DFT results

m-HfO₂, Y–Zr complex (YHf–ZrHf), charge 0, spin 1/2, about C1 symmetry, nucleus: Zr with 7 O at 1.99 to 2.26 Å, part of the defect, 3.72 Å from the atom with the most spin by r²SCAN on HSE06 geometries (remark: the isotropic part lacks core polarization; in a test radical the isotropic part was over 25% off the all-electron value) -> anisotropic component (A∥ − A_iso)/2 of the ⁹¹Zr hyperfine tensor -0.10 MHz
Ga₂O₃ in the amorphous phase, Ga atom (neighbours O at 1.82, 1.88 and 1.92 Å; H at 1.54 Å; nearest metal Ga at 3.15 Å; 1.54 Å from the defect) at an O vacancy holding one H (charge -1; as H on metal; the missing O was bonded to 3 Ga; nearest metals Ga at 1.7 Å, Ga at 1.9 Å, Ga at 2.1 Å, Ga at 3.1 Å and Ga at 3.3 Å) by HSE06 on r²SCAN geometries (remark: such values missed their lab check; a learned potential made the glass; metals trap two of the electrons; includes a lasting rearrangement of the glass) -> ⁷¹Ga quadrupolar coupling constant C_Q -26.8 MHz, EFG asymmetry parameter η 0.59
Ru(10-10) whose terrace holds 1.1 O atoms per nm², etch step *Ru + *O → RuO(g) (the Ru is an adatom, and takes O from the terrace), 0.92 nm² surface cell by rev-vdW-DF2//r²SCAN+rVV10 (remark: not checked against measurements; a structure isn't fully relaxed; its electronic state is in doubt; r2SCAN+rVV10's magnetism here may be an artefact; the open-shell product is less sure) -> reaction energy of the product desorption step 6.51 eV
amorphous 1:4:1 indium-gallium-zinc oxide, O atom (bonded to 1 In and 3 Ga; 2.93 Å from the defect) at an O vacancy holding one H (charge +1; as H on metal; the missing O was bonded to 1 In and 2 Ga; nearest metals Ga at 2.1 Å, In at 2.5 Å, Ga at 2.6 Å, Ga at 3.2 Å and Ga at 3.4 Å) by LAK on r²SCAN geometries (remark: such values missed their lab check; a learned potential made the glass) -> nuclear quadrupole coupling constant C_Q of ¹⁷O 3.07 MHz
α-quartz SiO₂ (#154), B–Mg complex (BSi–MgSi), lowest-energy structure taken separately for each charge by DD-r²SCAN (remark: the supercell may bias an open shell's anisotropy; not checked against measurements) -> algebraically smallest eigenvalue of Pij, the elastic dipole tensor, in the -2 charge state with EF at the valence-band edge (positive if the crystal expands) -3.2 eV, elastic dipole P_mid (intermediate eigenvalue, positive for outward expansion of the crystal), charge -2, EF = VBM 0.2 eV, most positive principal value of the elastic dipole tensor for charge state -2, Fermi level pinned at the VBM (positive for an expansive defect) 6.5 eV
O/Ir(111) at θ = 1/4 ML, fcc hollow sites, (2×2), band of the bend of CH bonded to two C, Ir and Pt (the 3rd highest in wavenumber of 4 such; one mode per cell) at the reacting site after the step Pt(MeCp)Me3 → C9H15Pt* + H* (Pt(MeCp)Me3 dissociates at a C-H bond of the ring's methyl), cell area 1.0 nm² by r²SCAN+rVV10 (remark: not checked against measurements; the product may have lower forms) -> infrared intensity I⊥ (per cell, field perpendicular to the surface plane) 4.3 km/mol
ZnGaInO₄ (#10), O vacancy (VO), Ga and Zn ordered in rows, charge +1, spin 1/2, on the O site with 3 In and 1 Zn at a mean 2.12 Å, about Cs symmetry, nucleus: O with 1 Ga at 1.99 Å and 3 In at 2.18 to 2.23 Å, 2.18 Å from the atom with the most spin, mean of 2 alike by DFT-HSE06 (remark: this charge is never the stable one) -> oxygen-17 hyperfine interaction tensor eigenvalue closest to zero -57.9 MHz, intermediate-magnitude principal value of the ¹⁷O hyperfine tensor -59.0 MHz, ¹⁷O A-tensor eigenvalue of largest magnitude -84.1 MHz, core contribution to the ¹⁷O Fermi contact term 5.54 MHz
hydroxylated wurtzite ZnO(0001), with 5.6 bridging OH per nm², C atom (in CH3O; bonded to 3 H and O) of the adsorbed product of the step OH* + MeOH → OMe* + H2O, coverage 0.92 per nm² by HSE06 ΔSCF on r²SCAN+rVV10 geometries (remark: not checked against measurements; the slab has an unscreened polarization field; the product may have lower forms) -> C 1s BE shift referenced to C with 3 H and one O as bonded neighbours in methanol vapour -2.62 eV
AlN(0001) with a 3:4 ratio of adsorbed F to top-layer Al, Ti atom (bonded to 4 Cl, and to 2 F of the surface) of intact adsorbed TiCl4, surface coverage 1.00 nm⁻² by r²SCAN ΔSCF on r²SCAN+rVV10 geometries (remark: its lab check passed, but had no case like this; the slab has an unscreened polarization field; the slab's own field lowers the top's lines by roughly 0.55 eV against the substrate's; its calibration, in a metal, may not carry over; a bond of the surface opens; less sure, as electrons probably drifted into a level that the hole pulls down; less sure for a transition metal in a compound) -> Ti 2p3/2 binding energy (referenced to the vacuum level of the adsorbate-free surface, calibrated to one measured line) 464.92 eV
O in-diffusion at Ni/Si-terminated NiSi(010), b < a < c convention, O at 1.7 atoms/nm², from its ground-state adsorption site into its ground-state site within 2.15 Å by BEEF-vdW + harmonic transition-state theory on rescaled rev-vdW-DF2 geometries and vibrations (remark: not checked against measurements; a whole plane shifted sideways, so it may depend on the slab's size; a lower route may have been missed; rough, as the saddle is mainly a motion of other atoms) -> rate constant at 200 °C expressed as log₁₀(k/s⁻¹) -24.4, rate constant at 300 °C expressed as log₁₀(k/s⁻¹) -17.9, rate constant at 400 °C expressed as log₁₀(k/s⁻¹) -13.3
amorphous 2:3:1 indium-gallium-zinc oxide, O atom (bonded to 3 In and 1 Ga; to 2 In and 1 Ga without the defect; 3.40 Å from the defect) at an O vacancy (charge +2; the missing O was bonded to 1 In and 2 Ga; nearest metals In at 2.0 Å, Ga at 2.3 Å, Ga at 2.5 Å, Ga at 3.5 Å and Ga at 3.7 Å) by DFT-r2SCAN (remark: such values missed their lab check; a learned potential made the glass; includes a lasting rearrangement of the glass) -> nuclear quadrupole coupling constant C_Q of ¹⁷O -2.64 MHz, EFG asymmetry parameter η 0.24
C dangling-bond centre (C adatom over second-layer C, three Si neighbours) near the SiO₂ interface of polar-face 4H-SiC, 0.5 Å into the amorphous SiO2 from interface 1, the Si face, (0001), of 4H-SiC against SiO2, total charge +1, reaction: among the atoms of C-H + H in a bond of the channel, a step that breaks C-H, Si-C and Si-H and forms C-Si and C-H by r²SCAN + harmonic transition-state theory (remark: one path at one site in one model; a more direct path may be much lower; only H's modes are counted; no tunnelling; the same calculation in HSE06 missed its lab check) -> kH/kD for the forward reaction at 125 °C 2.7, kH/kD for the forward reaction at 400 °C 1.9, KIE (kH/kD) of the reverse reaction at 125 °C 3.5, KIE (kH/kD) of the reverse reaction at 400 °C 2.2
hydroxylated anatase TiO2(001), with 4.7 terminal OH per nm², surface Ti atom (bonded to 5 O, and to S of the adsorbate; 1.6 Å below the adsorbate-free surface's top heavy atom) beside intact adsorbed HexSH, coverage 0.78 per nm² by HSE06 ΔSCF on r²SCAN+rVV10 geometries (remark: its lab check passed, but had no case like this; the real surface's full reconstruction is left out; its calibration, in a metal, may not carry over; less sure for a transition metal in a compound) -> Ti 2p3/2 binding energy (referenced to the vacuum level of the adsorbate-free surface, calibrated to one measured line) 463.58 eV
glassy AlOF, ligand transfer F* + SiHCl(CH3)2 → H* + SiFCl(CH3)2, which hands H to a top Al atom (originally bonded to 4 F and 2 O), 1.39 nm² surface cell by r²SCAN+rVV10 (remark: one site of one small amorphous model; the starting site has a lower form) -> H-Al separation at the saddle point (bond formed in the reaction) 1.73 Å, Si-F separation at the saddle point (bond formed in the reaction) 1.90 Å, Si-H separation at the saddle point (bond broken in the reaction) 1.72 Å, ω_imag at the TS, lower bound on its absolute value 36 1/cm
MoBr4 adsorbed on Si-terminated Mo3Si(110) precovered with 3.7 N(CH3)2 per nm², 1.35 nm² cell by optB88-vdW//rev-vdW-DF2 (remark: the same calculation in rev-vdW-DF2 missed its lab check on clean surfaces; the layer rearranges into a higher form than its reference, and a lower one may exist; the search may have missed a lower arrangement of the layer) -> chemisorption or physisorption energy (negative if bound) -2.14 eV
hydroxylated rutile SnO₂(110) with 4.7 terminal OH and 4.7 μ-OH per nm², reaction O-H* + Si2Cl6 → O-Si(SiCl3)Cl2* + HCl (first ligand exchange; SiCl3 = trichlorosilyl), 1.29 nm² surface cell by transition-state theory on HSE06-D3(BJ)//r²SCAN+rVV10 (remark: r2SCAN+rVV10 missed its lab check on barriers; a barrierless path may exist; sensitive to the slab's thickness) -> base-10 logarithm of the per-site rate (s⁻¹, per free site) of barrier crossing from the gas at 1 Torr and 100 °C 2.6, base-10 logarithm of the per-site rate (s⁻¹, per free site) of barrier crossing from the gas at 1 Torr and 200 °C 1.9, base-10 logarithm of the per-site rate (s⁻¹, per free site) of barrier crossing from the gas at 1 Torr and 300 °C 1.5, base-10 logarithm of the per-site rate (s⁻¹, per free site) of barrier crossing from the gas at 1 Torr and 400 °C 1.2, lg(k/s⁻¹), adsorbed state → TS, at 100 °C 7.2, lg(k/s⁻¹), adsorbed state → TS, at 200 °C 8.2